First-principles data

At the GGA-PBEsol level, BaIrGe (P4/nmm) shows a volume of 27 Å³/atom.
At the GGA-PBEsol level, Sc2RuAg2 (I4/mmm) shows a volume of 17 Å³/atom.
At the N12-SX level, Ba4Ra2As3I3 (P-1) (remark: doubtful: it includes the strain energy of another functional's geometry) shows a mixing energy relative to Ra2AsI and Ba2AsI in the R-3m structure of 2.734 meV/atom.
At the r²SCAN level, SrMg2PAs (I4mm) shows a formation energy of -1.0 eV atom⁻¹.
At the PET-OMAD-S (machine-learned potential) level, Be3Cd2Zn2Se7 (R3m) shows an elastic stiffness coefficient c44 of 23.80 GPa, a polycrystalline Poisson's ratio ν (Hill average) of 0.309, a polycrystalline longitudinal sound velocity of 4.360 km/s, a transverse wave speed cT in a polycrystalline solid of 2.291 km/s and a Debye characteristic temperature from elastic data of 274.5 K.
At the TM level, Zr2TiGeO8 (Imm2) (remark: doubtful: it includes the strain energy of another functional's geometry) shows a formation energy of -2.9 eV atom⁻¹.
At the r²SCAN level, BaAlCu2 (R3m) shows a density of 5.201 g/cc, a mean nearest-neighbour distance of 2.685 Å, a cell parameter a of 4.268 Å, a unit-cell parameter c of 17.70 Å and a mean distance between the aluminum site and the 6 closest atoms of 2.528 Å.
According to r²SCAN, ordered Ga0.2Al0.8Sb (R3m) has a volume of 29 Å³/atom.
According to LDA, CdHg2Mn2O5 (R3m) has a calculated VBM–CBM gap of 0.0 eV.
According to PET-MAD-S 1.6 (machine-learned potential), LiBiCl6 (P312) has a lowest zone-center optical phonon frequency (negative if imaginary) of 58.21 cm⁻¹.
At the r²SCAN level, WTaGeSi3 (Amm2) shows an electron-phonon coupling strength λ of 0.229 and a 300 K electron mean free path of 13.77 nm.
At the PBEsol+SOC level, ErFe2Si2 (I4/mmm) ((001) in-plane biaxial strain of +2%) shows a magnetic moment per atom of 0.6 μB/atom.